DFT results

## GeSe, sheet
GGA-PBEsol results
frequency of the lowest Γ-point optical mode (negative values denote imaginary frequencies): 73.33 cm^-1

## WCo3GeSi3 [R3]
MACE-MPA-0 (machine-learned potential) results
frequency of the lowest Γ-point optical mode (negative values denote imaginary frequencies): 114.0 cm^-1

## CdHgSSe [P3m1]
PET-OMat-S (machine-learned potential) results
frequency of the lowest Γ-point optical mode (negative values denote imaginary frequencies): 28.43 cm^-1

## Zr3CrN4 [Pm-3m]
SevenNet-0 (machine-learned potential) results
frequency of the lowest Γ-point optical mode (negative values denote imaginary frequencies): -131.4 cm^-1

## Cu2SbBr [R-3m]
GGA-PBE results
frequency of the lowest Γ-point optical mode (negative values denote imaginary frequencies): 29.39 cm^-1

## AgCu5Al2 [R-3m]
PET-OMAD-S (machine-learned potential) results
frequency of the lowest Γ-point optical mode (negative values denote imaginary frequencies): 65.11 cm^-1

## Nb2Mo3 [I4/mmm]
PET-MAD-S 1.6 (machine-learned potential) results
frequency of the lowest Γ-point optical mode (negative values denote imaginary frequencies): 101.4 cm^-1

## BiSbS3 [R3m]
LDA results
frequency of the lowest Γ-point optical mode (negative values denote imaginary frequencies): 53.77 cm^-1

## CoCuAl [P3m1]
EAM (force field) results
remark: doubtful: it relaxed to a cell whose proportions differ from the given one's by over 8%
frequency of the lowest Γ-point optical mode (negative values denote imaginary frequencies): 88.91 cm^-1

## Au2S [Pn-3m]
SevenNet-0+D3(BJ) (machine-learned potential) results
frequency of the lowest Γ-point optical mode (negative values denote imaginary frequencies): 22.73 cm^-1

## TaWMoN3 [R3], +1.5% biaxial strain in the (0001) plane, other dimensions held
r²SCAN results
frequency of the lowest Γ-point optical mode (negative values denote imaginary frequencies): 137.1 cm^-1

## In2Al2SbAs3 [Pm]
PET-OMat-S (machine-learned potential) results
frequency of the lowest Γ-point optical mode (negative values denote imaginary frequencies): 51.17 cm^-1

## Si3Sb4 [P63]
SevenNet-0 (machine-learned potential) results
frequency of the lowest Γ-point optical mode (negative values denote imaginary frequencies): 30.43 cm^-1

## In2GaP3 [Imm2]
PET-OMat-S (machine-learned potential) results
frequency of the lowest Γ-point optical mode (negative values denote imaginary frequencies): 66.10 cm^-1

## Ga6PN5 [P31m], +1.5% biaxial strain in the (0001) plane
GGA-PBEsol results
frequency of the lowest Γ-point optical mode (negative values denote imaginary frequencies): 120.6 cm^-1

## HgPbSe2 [P3m1]
GGA-PBE results
frequency of the lowest Γ-point optical mode (negative values denote imaginary frequencies): 15.18 cm^-1

## Ce2S2Te [P-3m1]
GGA-PBE results
frequency of the lowest Γ-point optical mode (negative values denote imaginary frequencies): 71.68 cm^-1

## Si2GeSn [R3m], +0.8% uniaxial strain along [1-100]
GFN1-xTB (tight binding) results
frequency of the lowest Γ-point optical mode (negative values denote imaginary frequencies): 41.43 cm^-1

## Ga3P2As [Imm2]
r²SCAN+D3(BJ)-ATM results
frequency of the lowest Γ-point optical mode (negative values denote imaginary frequencies): 91.64 cm^-1
average electronic part of the relative permittivity: 9.907
mean long-wavelength refractive index: 3.148

## La2FeAlO6 [Fm-3m]
SevenNet-l3i5 (machine-learned potential) results
frequency of the lowest Γ-point optical mode (negative values denote imaginary frequencies): -185.8 cm^-1

## NbTa5C6 [P-3m1]
PET-OMAD-S (machine-learned potential) results
frequency of the lowest Γ-point optical mode (negative values denote imaginary frequencies): 68.38 cm^-1

## NaPF6 [Fm-3m]
GGA-PBEsol results
remark: doubtful
frequency of the lowest Γ-point optical mode (negative values denote imaginary frequencies): -45.56 cm^-1

## CdGeSi2O7 [C2]
MACE-MPA-0 (machine-learned potential) results
frequency of the lowest Γ-point optical mode (negative values denote imaginary frequencies): 34.56 cm^-1

## Zn2SeS [P-4m2]
GGA-PBE results
frequency of the lowest Γ-point optical mode (negative values denote imaginary frequencies): 66.94 cm^-1